Calculated properties

Calculations on Mg on Si's site in 3C-SiC (space group F-43m) (with the pure elements as reservoirs) with HSE06 (remark: not checked against measurements) yield an E_form (EF at midgap) of 4.82 eV, a defect charge state q (EF at midgap) of -1 e, a defect formation energy ΔHD,q (q = +1, EF = EV) of 4.63 eV, a defect formation energy ΔHD,q (q = 0, EF = EV) of 5.03 eV, a defect formation energy ΔHD,q (q = -1, EF = EV) of 5.94 eV and a defect formation energy ΔHD,q (q = -2, EF = EV) of 7.18 eV.